An O atom (bonded to C, and to Si of the surface; O-C 1.34 Å, O-surface Si 1.65 Å) of intact adsorbed dicobalt hexacarbonyl tert-butylacetylene on beta-Si₃N₄ (0001) (clean surface) (coverage 0.67 per nm²) was studied in r2SCAN ΔSCF on r2SCAN+rVV10 geometries (remark: not checked against measurements; the surface is metastable, as it has a lower form; partly dissociated, with a bond stretched by over 18%; at best metastable, as a reacted form is lower; a bond of the surface opens), where its core-level O 1s binding-energy shift (relative to O bonded to C in gaseous CCTBA) equals -1.16 eV, its initial-state part of the O 1s shift (relative to O bonded to C in gaseous CCTBA) equals -0.18 eV and its final-state (screening) part of the O 1s shift (relative to O bonded to C in gaseous CCTBA) equals -0.98 eV. Within DD-RSH-CAM + a hydrogenic model with r2SCAN's band mass, potassium in an interstitial position in rhombohedral Bi₂Se₃ (R-3m) (remark: a lower state may be missing; spin-orbit coupling matters here, and is left out; this method missed its lab check) is found to have a transition level above valence band (+1/0) of 0.75 eV and a transition level below conduction band (+1/0) of 0.00 eV. Within HSE06, a near-interface V_As in a pseudomorphic In₀.₅Al₀.₅As/In₀.₅Ga₀.₅As(001) heterostructure (0.7 Å into the In0.5Ga0.5As from interface 1, at a site bonded to 1 Al + 1 Ga + 2 In) (remark: one site in one model; this method missed its lab check) is found to have an effective correlation energy U (charge +2) of -0.58 eV, an effective correlation energy U (charge +1) of 1.36 eV, an effective correlation energy U (charge 0) of -0.07 eV and an effective correlation energy U (charge -1) of 0.48 eV. Within DD-r2SCAN, the hydrogen–zinc complex (Hᵢ–Zn(Al)) in alpha-Al₂O₃ (R-3c) (net spin 0 μB at charge 0 and 1 μB at charge -1, in a metastable form at charge -1) (remark: one charge is never the lowest (negative U)) is found to have a mass-weighted displacement ΔQ between the charge states (0/-1) of 2.66 amu^½ Å and a largest displacement of an atom between the charge states (0/-1) of 1.06 Å. Within PBEsol, a single Ti adatom on Ag(100) (remark: the same calculation in r2SCAN+rVV10 missed its lab check on metal adatoms) is found to have an adsorption energy from the free atom (negative if bound) of -3.411 eV. Au on Si's site next to interstitial vanadium (V, which isn't a vacancy) in diamond cubic Si (Fd-3m) (charge +1, spin 1/2, about C2v symmetry, nucleus: Si with 3 Si at 2.35 to 2.39 Å, 1 V at 2.43 Å and 1 Au at 2.46 Å, 2.43 Å from the atom with the most spin, mean of 2 alike) was studied in PBEsol on HSE06 geometries (remark: the ground state is unsure; may be spin-contaminated; the isotropic part lacks core polarization), where its isotropic ²⁹Si hyperfine coupling a equals 24.9 MHz and its axial ²⁹Si hyperfine coupling b (A∥ = a + 2b) equals 4.55 MHz. An H atom (neighbours Ga at 1.55 Å (which has 3 O), Zn at 2.01 Å (4 O); nearest O at 2.41 and 2.74 Å) at an O vacancy holding one H (charge 0; as H on metal; the missing O was bonded to 2 Ga and 1 Zn; nearest metals Ga at 1.5 Å, Zn at 2.0 Å, In at 3.0 Å, Zn at 3.2 Å and Zn at 3.3 Å) in amorphous In-Ga-Zn oxide (In:Ga:Zn = 1:1:2) was studied in r2SCAN (remark: not checked against measurements; a learned potential made the glass; this form is never the stable one in HSE06), where its isotropic ¹H hyperfine coupling equals 15.4 MHz, its principal ¹H hyperfine value (smallest in size) equals 13.9 MHz, its principal ¹H hyperfine value (middle in size) equals 14.3 MHz and its principal ¹H hyperfine value (largest in size) equals 18.1 MHz. Within r2SCAN, the sodium–fluorine complex (Na(Sn)–F(O)) in romarchite (OSn) (charge 0, atom: F with 1 Na at 2.22 Å, 3 Sn at 2.33 to 2.39 Å and 4 O at 2.62 to 2.77 Å, part of the defect) is found to have a Bader charge of F (ground state) of -0.84 e. A Hf atom (in C7H12HfNO; bonded to O, N and 5 C, and to 3 O of the surface) of the adsorbed product of the step O-Hf(C5H5)(NMe2)2* + H2O → O-Hf(C5H5)(NMe2)(OH)* + HNMe2 (earlier: HfCp(NMe2)3 binds at O-H and loses NMe2 as HNMe2) on (001)-oriented monoclinic ZrO₂ after surface hydroxylation (7.5 × 10¹⁴ OH/cm² in bridging sites) (coverage 0.93 per nm²) was studied in r2SCAN on r2SCAN+rVV10 geometries (remark: the product may have lower forms), where its Bader charge of Hf (ground state) equals 2.51 e, its Bader charge of Hf (with the core hole, counting its charge) equals 2.53 e and its adsorbate's gain of Bader electrons with the core hole (which overstates the charge transfer) equals 0.34. The band of the torsion of OH bonded to Hf (mixed with the motion of the slab's own bonds; one mode per cell) at the reacting site before the step O-H* + TiCl4 → O-TiCl3* + HCl on hydroxylated m-HfO₂(-111) with 2.3 terminal and 2.3 bridging OH groups per nm² (1.3 nm² cell) was studied in PBEsol (remark: such values missed their lab check in r2SCAN+rVV10; less sure, as it couples to atoms that were held), where its harmonic wavenumber equals 553 cm-1. an m-ZrO₂ (001) slab in vacuum (P21/c, 6 cation layers) (2×1 cell, bare, doped with 1 Ba for Zr and 1 O vacancy per 54 Å² cell, dopants in the outermost cation layer) was studied in PBEsol on r2SCAN+rVV10 geometries (remark: not checked against measurements), where its solution energy (taking up rock-salt BaO and giving off monoclinic ZrO2) equals -1.463 eV per Ba and its change on doping in the vacuum-level step (face near the dopants minus far face) equals -2.12 eV. Within r2SCAN, a Ga atom (with a share of the trapped electrons; neighbours O at 1.89, 1.91 and 1.94 Å; nearest metal Ga at 2.41 Å; 4.45 Å from the defect) at interstitial H (charge -1; as a hydroxyl; nearest metals Ga at 2.3 Å, Ga at 2.5 Å, Ga at 2.6 Å, Ga at 2.7 Å and Ga at 2.7 Å) in indium gallium oxide (amorphous, 1 In per 5 Ga) (remark: such values missed their lab check; a learned potential made the glass; metals trap two of the electrons, and in HSE06 such forms are almost never as stable as charge +1; includes a lasting rearrangement of the glass) is found to have a quadrupole coupling C_Q of ⁷¹Ga of -12.1 MHz and a field-gradient asymmetry η of 0.55. the first transition state in the aqueous cleavage of the Si-O bond of Si(OH)3-OAs(OH)2 (a cluster model of arsenic-doped oxide) by H2F3⁻ (3 further explicit waters, etchant at 1 mol/L, associative path; at this point: Si-F forms and H transfer) was studied in B3LYP-D4/C-PCM, where its Si-O distance (bond to the leaving group) equals 1.656 Å, its magnitude of the imaginary frequency equals 168 cm-1, its Si-F distance (forming bond) equals 2.290 Å and its angle between the forming bond and the bond to the leaving group equals 174 degrees. A Ga atom (bonded to 4 O; to 5 O without the defect; 3.84 Å from the defect) at interstitial H (charge -1; as a hydroxyl; nearest metals Zn at 2.4 Å, Ga at 2.5 Å, In at 2.6 Å, Zn at 2.7 Å and Zn at 2.7 Å) in amorphous In-Ga-Zn oxide (In:Ga:Zn = 1:4:1) was studied in r2SCAN (remark: such values missed their lab check; a learned potential made the glass; it may ionize in a larger cell; metals trap two of the electrons, and in HSE06 such forms are almost never as stable as charge +1), where its quadrupole coupling C_Q of ⁷¹Ga equals 21.8 MHz and its field-gradient asymmetry η equals 0.30. Within binary-encounter-Bethe (BEB) theory on G0W0 levels//ωB97X-D3(BJ), gaseous GeF4(NH3) (name: amminetetrafluorogermanium) (remark: not checked against measurements) is found to have a total electron-impact ionization cross section at 15 eV of 0.0965 Å², a total electron-impact ionization cross section at 20 eV of 1.57 Å², a total electron-impact ionization cross section at 30 eV of 4.79 Å², a total electron-impact ionization cross section at 50 eV of 8.25 Å², a total electron-impact ionization cross section at 70 eV of 9.64 Å² and a total electron-impact ionization cross section at 100 eV of 10.2 Å². A Zn atom (bonded to 4 O; 3.56 Å from the defect) at an O vacancy holding one H (charge -1; as H on metal; the missing O was bonded to 2 In and 1 Ga; nearest metals In at 1.9 Å, Ga at 1.9 Å, In at 2.4 Å, Zn at 2.6 Å and Zn at 3.3 Å) in a-In–Ga–Zn–O with cation ratio In:Ga:Zn = 2:1:3 was studied in HSE06 on r2SCAN geometries (remark: such values missed their lab check; a learned potential made the glass; it may ionize in a larger cell; metals trap two of the electrons, and in HSE06 such forms are almost never as stable as charge +1; the sign means little, as η is near 1), where its quadrupole coupling C_Q of ⁶⁷Zn equals 13.1 MHz.